Calculated properties

Crystal; Symmetry; System; Method; Remark; Theoretical smallest direct gap [eV]
ZnSeF; C2; (1 0 0) surface, film 6.8 angstroms in thickness; HSE06; -; 2.961
TiS2I2; P-1; 2D form, layer count 1; HISS; -; 2.261
hafnium zirconium sulfide HfZr2S6; P-31m; 2D form, 3 ML; LDA; -; 1.442
yttrium silver tin telluride YAgSnTe3; P2_1/m; (1 1 0) surface, film 7.6 angstroms in thickness; HSE06; -; 1.567
strontium lead sulfide Sr4PbS5; I4/mmm; (1 0 0) surface, film 4.2 angstroms in thickness; HSE06; -; 3.105
BSe; Fmm2; sheet, 2 layers; LDA; doubtful: the result may owe much to the strain of another method's geometry; 2.802
InAl4As3Sb2; Cm; (010) surface, 8.4 Å film; HSE06; -; 1.838
CaGeSeO6; P312; -; HSE06; -; 5.284